Relaxed structures from a DFT study of one H atom on free-standing monolayer 1H-MoS2 with two S vacancies, one in each face and as close as they can be

They can include metastable forms, forms that only their symmetry keeps from distorting, and reference structures, such as a clean host or a free molecule. Many lattices were held, and may come from another functional. Learned potentials proposed many of the starting structures, and made any amorphous part.

A sheet (1 H, 27 Mo and 52 S atoms, net moment 1 μB), relaxed in r2SCAN+rVV10:
80
Lattice="14.2902 8.2505 0 -14.2902 8.2505 0 0 0 17" pbc="T T F"
S -1.561 2.68 6.928
S 1.521 2.681 6.93
S -4.767 2.753 6.934
S 4.725 2.754 6.938
S -6.382 5.514 6.929
S -3.191 5.49 6.929
S -0.021 5.491 6.933
S 3.15 5.488 6.933
S 6.34 5.513 6.935
S 9.538 5.53 6.944
S -8.001 8.269 6.934
S -4.794 8.264 6.93
S -1.612 8.258 6.927
S 1.57 8.257 6.928
S 4.752 8.261 6.932
S 7.959 8.267 6.936
S -6.372 11.018 6.935
S -3.186 11.028 6.932
S -0.022 11.018 6.931
S 3.142 11.026 6.93
S 6.33 11.015 6.931
S -1.559 13.821 6.938
S 1.515 13.822 6.936
S 4.709 13.78 6.938
S -11.268 8.279 6.957
S 11.226 8.277 6.957
Mo -1.445 0.923 8.516
Mo 1.403 0.924 8.515
Mo -0.021 3.644 8.497
Mo -6.367 3.678 8.486
Mo -3.174 3.651 8.493
Mo 3.131 3.651 8.497
Mo 6.324 3.678 8.492
Mo -7.98 6.433 8.489
Mo -4.785 6.422 8.484
Mo -1.609 6.419 8.485
Mo 1.567 6.418 8.487
Mo 4.742 6.422 8.488
Mo 7.938 6.434 8.494
Mo 11.146 6.448 8.502
Mo -9.599 9.181 8.497
Mo -6.391 9.179 8.488
Mo -3.198 9.184 8.485
Mo -0.021 9.177 8.485
Mo 3.155 9.184 8.486
Mo 6.348 9.179 8.487
Mo 9.557 9.182 8.497
Mo -4.774 11.938 8.493
Mo -1.594 11.948 8.492
Mo 1.552 11.948 8.49
Mo 4.732 11.938 8.488
Mo 3.102 14.698 8.498
Mo -0.022 14.762 8.494
H 14.271 8.241 9.436
S -4.772 2.76 10.046
S -6.379 5.514 10.042
S -3.194 5.497 10.042
S -0.022 5.502 10.045
S 3.15 5.497 10.046
S 6.336 5.515 10.048
S -11.247 8.286 10.045
S -7.992 8.266 10.046
S -4.792 8.261 10.039
S -1.612 8.258 10.041
S 1.569 8.258 10.042
S 4.75 8.263 10.041
S 7.95 8.27 10.048
S 11.205 8.288 10.047
S -6.372 11.013 10.046
S -3.186 11.02 10.048
S -0.02 11.011 10.045
S 3.144 11.022 10.045
S 6.33 11.016 10.042
S 4.716 13.776 10.044
S -1.575 2.709 10.071
S 1.531 2.707 10.073
S 4.729 2.757 10.05
S 9.533 5.525 10.05
S -1.551 13.806 10.056
S 1.51 13.806 10.053

A sheet (1 H, 27 Mo and 52 S atoms, net moment 1 μB), relaxed in r2SCAN+rVV10:
80
Lattice="14.2902 8.2505 0 -14.2902 8.2505 0 0 0 17" pbc="T T F"
S 1.598 2.658 6.335
S -3.145 5.448 6.332
S -9.546 5.514 6.322
S -6.337 5.488 6.328
S 0.033 5.466 6.327
S 3.193 5.476 6.326
S 6.374 5.497 6.32
S -7.952 8.243 6.317
S -4.746 8.23 6.324
S -1.567 8.228 6.326
S 1.61 8.245 6.322
S 7.993 8.247 6.329
S 11.24 8.211 6.32
S -11.207 8.27 6.327
S 4.784 8.252 6.322
S -9.511 10.99 6.32
S -6.332 10.984 6.318
S -3.143 11.001 6.318
S 0.016 11.008 6.318
S 3.168 11.03 6.318
S 6.365 10.999 6.324
S 9.563 10.975 6.337
S -4.737 13.736 6.321
S -1.528 13.816 6.315
S 1.511 13.858 6.326
S -1.498 2.575 6.422
Mo -3.165 3.627 7.905
Mo 0.085 3.641 7.897
Mo 3.199 3.633 7.886
Mo -11.154 6.445 7.875
Mo -7.943 6.413 7.877
Mo -4.738 6.395 7.885
Mo -1.56 6.384 7.884
Mo 1.611 6.407 7.885
Mo 4.782 6.41 7.878
Mo 7.969 6.406 7.88
Mo 12.853 8.879 7.915
Mo -12.806 9.099 7.89
Mo -6.347 9.149 7.875
Mo 9.592 9.149 7.893
Mo -9.544 9.164 7.877
Mo -3.156 9.16 7.877
Mo 0.021 9.165 7.876
Mo 3.19 9.182 7.876
Mo 6.38 9.162 7.879
Mo -7.918 11.907 7.876
Mo -4.74 11.903 7.877
Mo -1.555 11.932 7.877
Mo 4.764 11.928 7.875
Mo 7.957 11.901 7.886
Mo 1.571 11.958 7.874
Mo -3.146 14.649 7.89
Mo -0.062 14.849 7.877
S -1.501 2.599 9.343
S 1.61 2.66 9.45
S -9.548 5.513 9.428
S -6.346 5.494 9.436
S -3.149 5.472 9.449
S 0.037 5.485 9.449
S 3.199 5.482 9.44
S 6.373 5.494 9.435
S -7.95 8.244 9.433
S -4.749 8.239 9.433
S -1.567 8.237 9.432
S 7.98 8.241 9.438
S -11.197 8.264 9.432
S 1.612 8.254 9.434
S 4.781 8.254 9.432
S -9.501 10.986 9.437
S -6.333 10.983 9.433
S -3.143 11.001 9.435
S 0.018 11.008 9.433
S 3.167 11.031 9.43
S 6.354 10.998 9.435
S -4.745 13.726 9.442
S -1.523 13.809 9.445
S 1.512 13.856 9.424
S 11.211 8.195 9.479
S 9.538 10.973 9.452
H -1.447 2.768 10.685

A sheet (1 H, 27 Mo and 52 S atoms, net moment 1 μB), relaxed in r2SCAN+rVV10:
80
Lattice="14.2902 8.2505 0 -14.2902 8.2505 0 0 0 17" pbc="T T F"
S -4.756 2.748 6.935
S -1.56 2.69 6.929
S 4.74 2.737 6.942
S -6.361 5.506 6.934
S -3.176 5.488 6.935
S -0.004 5.473 6.942
S 3.16 5.463 6.939
S 6.357 5.497 6.937
S 9.562 5.521 6.945
S -1.591 8.249 6.935
S 1.587 8.24 6.934
S 4.765 8.241 6.935
S -11.239 8.254 6.949
S -7.977 8.257 6.939
S -4.77 8.259 6.937
S 7.969 8.253 6.935
S -6.35 11.007 6.938
S -3.157 11.028 6.937
S 0.002 11.011 6.937
S 3.163 11.009 6.933
S 6.347 11 6.934
S 1.549 13.808 6.928
S 4.738 13.762 6.941
S 1.528 2.637 6.952
S 11.221 8.27 6.953
S -1.514 13.838 6.955
Mo -1.469 0.925 8.501
Mo -3.165 3.65 8.496
Mo -0.011 3.624 8.503
Mo 3.146 3.623 8.502
Mo -6.352 3.669 8.491
Mo 6.342 3.662 8.495
Mo -7.956 6.422 8.493
Mo -4.766 6.417 8.491
Mo -1.591 6.408 8.493
Mo 1.582 6.401 8.494
Mo 4.758 6.401 8.491
Mo 7.956 6.422 8.493
Mo 11.166 6.448 8.502
Mo -12.844 9.075 8.527
Mo -9.578 9.163 8.502
Mo -6.369 9.17 8.492
Mo -3.173 9.182 8.491
Mo 0.001 9.167 8.491
Mo 3.173 9.167 8.489
Mo 6.362 9.162 8.489
Mo 9.563 9.174 8.495
Mo -4.751 11.931 8.495
Mo -1.563 11.949 8.496
Mo 1.58 11.939 8.495
Mo 4.752 11.92 8.491
Mo 3.134 14.679 8.502
Mo 0.075 14.774 8.504
H 14.273 8.24 9.446
S -4.761 2.75 10.049
S -6.359 5.505 10.048
S -3.178 5.491 10.05
S 6.355 5.5 10.048
S 1.588 8.243 10.048
S 4.766 8.243 10.044
S -4.769 8.258 10.045
S -1.59 8.25 10.048
S 7.963 8.256 10.049
S 11.209 8.285 10.045
S -6.35 11.005 10.049
S 0.003 11.006 10.049
S 3.166 11.004 10.049
S 6.347 10.999 10.046
S -1.509 13.82 10.044
S -1.575 2.699 10.07
S 1.542 2.66 10.063
S 4.747 2.741 10.055
S -0.005 5.481 10.052
S 3.165 5.473 10.05
S 9.556 5.519 10.05
S -11.21 8.252 10.066
S -7.968 8.255 10.051
S -3.158 11.023 10.05
S 1.553 13.79 10.072
S 4.745 13.756 10.051
